First-principles data

* vanadium cobalt nickel silicide (V2CoNiSi2) (P-6m2, no. 187), superlattice, 1/1 stacking: HSE06 hybrid DFT computed electronic band gap 0.00 eV
* Fe6AlCd intermetallic (Pm-3, no. 200), superlattice, 1/1 stacking: PBEsol+DMFT computed electronic band gap 0.00 eV
* barium lead phosphide (Ba4PbP) (P4/mmm, no. 123): WC computed electronic band gap 0.00 eV
* RhPt2 intermetallic (I4/mmm, no. 139): r2SCAN meta-GGA computed electronic band gap 0.00 eV
* B2 HfRu (Pm-3m, no. 221): PBEsol+DMFT computed electronic band gap 0.00 eV
* sodium copper manganese telluride (NaCuMnTe2) (P3m1, no. 156): DFT (PBEsol) computed electronic band gap 0.00 eV
* hexagonal close-packed Ta: HSE06 hybrid DFT computed electronic band gap 0.00 eV; vs lab value: Ta (phase not stated): band gap = 0 eV (a metal, no gap)
* Cd4SeTe3 (R3m, no. 160): HLE17 computed electronic band gap 1.18 eV
* Te2Se, two-dimensional (2D) nanosheet, double layer, interlayer rotation 180°, Te at the Se top site: HSE12s computed electronic band gap 0.56 eV
* InBiTeSe (P3m1), 3 + 3 superlattice: HSE06 hybrid DFT (remark: doubtful: the gap is so narrow that the bands may be crossed or inverted) computed electronic band gap 0.14 eV
* bismuth tantalum niobium oxide (Bi2TaNbO8) (P-1, no. 2), superlattice, 2/2 stacking: HSE06 hybrid DFT computed electronic band gap 3.51 eV
* MgYCuAsP (P3m1), 1 + 1 superlattice: HSE06 hybrid DFT computed electronic band gap 0.91 eV
* cesium gold telluride (CsAuTe) (Cmcm, no. 63): DD-RSH-CAM computed electronic band gap 3.04 eV
* SrPt2GeSi (P4/nmm, no. 129): HSE06 hybrid DFT computed electronic band gap 0.00 eV
* Y2Ir3Ga (R-3m): r2SCAN meta-GGA computed electronic band gap 0.00 eV
* vanadium tungsten boride (VWB4) (Pmmm, no. 47), superlattice, 1/1 stacking: PBEsol+DMFT computed electronic band gap 0.00 eV